Calculated properties

Q: What does HSE06 give for the neutral Ge vacancy in Sc3Ag4Ge2 (P31m) (27-atom simulation cell, with respect to the elemental phases) (remark: doubtful: it includes the strain energy of another functional's geometry)?
A: The defect formation energy is 2.35 eV.

Q: What does SevenNet-0 (machine-learned potential) give for Hf4NiSn (P4/mcc)?
A: The volume is 20.5 Å³/atom.

Q: What does PBEsol give for Cu2CdSiS2Te2 (Fmm2)?
A: The volume is 22.7 Å³/atom.

Q: What does MS-PBEl give for Y3Ag3Si2Ge (P-62m)?
A: The density of states within about 0.2 eV of the Fermi level is 0.154 states/eV per atom.